Calculations on one impact of a neutral 50 eV Ar atom on bare Mo(110) (incident along the normal, on a line that passes 0.87 Å from Mo at the top and 0.84 Å from Mo 2.1 Å below the top, slab at 0 K, depths below the host's highest atom, negative above it) with r2SCAN molecular dynamics (remark: one trajectory, not a mean) yield a distance between the projectile and the closest atom at time 0.8 fs of 4.21 Å, a distance between the projectile and the closest atom at time 5 fs of 3.58 Å, a distance between the projectile and the closest atom at time 9.2 fs of 2.95 Å, a distance between the projectile and the closest atom at time 13.4 fs of 2.34 Å, a distance between the projectile and the closest atom at time 17.7 fs of 1.76 Å and a distance between the projectile and the closest atom at time 23 fs of 1.45 Å. Calculations on one impact of a neutral 35 eV Ar atom on bare (111) face of Cu (normal incidence, aimed 0.1 Å from the center of the widest gap in the top layer, impact parameters 1.36 and 1.47 Å to two top-layer Cu atoms, slab temperature 0 K, depth measured from the topmost host atom (negative above it)) with r2SCAN molecular dynamics (remark: one trajectory, not a mean) yield a distance between the projectile and the closest atom at time 27.8 fs of 1.58 Å, a distance between the projectile and the closest atom at time 41.2 fs of 1.91 Å, a distance between the projectile and the closest atom at time 113.6 fs of 2.72 Å, a distance between the projectile and the closest atom at time 158.6 fs of 3.16 Å, a distance between the projectile and the closest atom at time 197.5 fs of 3.58 Å and a distance between the projectile and the closest atom at time 235.5 fs of 4.34 Å.